Computed values

| formula | space group | system | functional | remark | density of states within about 0.4 eV of the Fermi level [states/eV per atom] |
|---|---|---|---|---|---|
| Hf3Ge2 | P4/mbm | neutral N interstitial, 30-atom cell | RPBE | - | 0.496 |
| ordered Hf0.5Ti0.5Si2 | F222 | neutral missing Ti atom, 36-atom simulation cell | DFT-PBE | - | 0.371 |
| Hf4AgZnAl6 | C2/m | - | revTPSS | - | 0.556 |
| hP12-WB2 | P63/mmc | Ta substituting for W, 25% Ta | RPBE | - | 0.265 |
| W3Nb2TaC5 | Cm | - | DFT-PBE | - | 0.392 |
| Nb4Ta2C3N3 | P3m1 | Si substitutional on C (site 3 of 3), 16.7% Si doping | DFT-PBEsol | - | 0.427 |
| lanthanum monoxide | F-43m | - | MS2 | doubtful | 1.280 |
| Zr2CN | P-3m1 | neutral missing Zr atom (next to 6 C), 36-atom simulation cell | DFT (LDA) | - | 0.301 |